## HfTi2C2 [R-3m], (01-12) surface, ending in Ti over C
DFT (r2SCAN) results
outward displacement of the outermost Ti atoms relative to the slab centre: -0.36 angstrom